DFT results

compound & symmetry & system & experiment & method & remark & result \\
\hline
SrMnPtAs2 & F222 & - & - & PBEsol & - & D(E) averaged from about 0.4 eV below to about 0.4 eV above E$_F$ 0.577 states/eV per atom; largest single-site spin moment (m$_{max}$) 3.145 μB \\
Co$_9$ZnGa$_2$ & P4/mmm, #123 & - & - & LDA & - & D(E) averaged from about 0.4 eV below to about 0.4 eV above E$_F$ 1.505 states/eV per atom; spin polarization near E$_F$ -66.30 %; largest single-site spin moment (m$_{max}$) 1.499 μB \\
MnAu$_8$Cu$_2$ & C2/m, #12 & -0.75% biaxial strain in the (100) plane & - & HSE06 & - & D(E) averaged from about 0.4 eV below to about 0.4 eV above E$_F$ 0.235 states/eV per atom; spin polarization near E$_F$ -2.94 %; largest single-site spin moment (m$_{max}$) 4.496 μB \\
Zn$_5$SnSe$_4$Te$_2$ & Pmm2, #25 & - & - & LDA & - & D(E) averaged from about 0.4 eV below to about 0.4 eV above E$_F$ 0.308 states/eV per atom \\
Ta$_3$NbW$_2$C$_3$ & P3m1, #156 & P3m1 order with 25% unlike pairs & - & r2SCAN+SOC & - & D(E) averaged from about 0.4 eV below to about 0.4 eV above E$_F$ 0.326 states/eV per atom; energy difference ΔE with respect to the P3m1 arrangement having 0% dissimilar-atom pairs -17.59 meV atom⁻¹ \\
Co$_9$AgCu$_2$ & P$\bar{1}$, #2 & - & - & PBEsol & - & D(E) averaged from about 0.4 eV below to about 0.4 eV above E$_F$ 1.190 states/eV per atom; spin polarization near E$_F$ -72.34 %; largest single-site spin moment (m$_{max}$) 1.708 μB \\
MnF$_3$ & C2/c, #15 & spins up-down-up-down & MnF3 (monoclinic, C2/c): ordered moment = 4 μB (for Mn, neutron diffraction) & PBEsol & - & D(E) averaged from about 0.4 eV below to about 0.4 eV above E$_F$ 0.548 states/eV per atom; largest single-site spin moment (m$_{max}$) 3.385 μB; ΔE vs. the calculation with initially parallel spins 354.9 meV per Mn atom \\
Ca$_2$SiTe$_4$ & Imma, #74 & Imma order with 62% unlike pairs & - & r2SCAN & - & D(E) averaged from about 0.4 eV below to about 0.4 eV above E$_F$ 0.276 states/eV per atom \\
W$_2$FePt$_9$ & P4/mmm, #123 & - & - & PBEsol+SOC & - & D(E) averaged from about 0.4 eV below to about 0.4 eV above E$_F$ 1.049 states/eV per atom; largest single-site spin moment (m$_{max}$) 3.148 μB; largest orbital moment magnitude on any atom 0.075 μB \\
La9Co2NiBi3 & P-3m1 & +2.4% uniaxial strain along [1-100] & - & PBEsol & doubtful: the cells may differ in a second way, such as a distortion that only some of them made, so their differences needn't come from the stated change & D(E) averaged from about 0.4 eV below to about 0.4 eV above E$_F$ 0.983 states/eV per atom \\
Sc$_4$NiPt$_3$Cu$_4$Sn$_4$ & P$\bar{4}$3m, #215 & +3% biaxial strain in the (001) plane & - & r2SCAN & - & D(E) averaged from about 0.4 eV below to about 0.4 eV above E$_F$ 0.322 states/eV per atom; average of the two in-plane principal stresses (tension taken as positive) 1.775 GPa \\
TaCoSe$_2$ & P2$_1$/c, #14 & at 6 GPa & - & rev-vdW-DF2 & - & D(E) averaged from about 0.4 eV below to about 0.4 eV above E$_F$ 0.684 states/eV per atom \\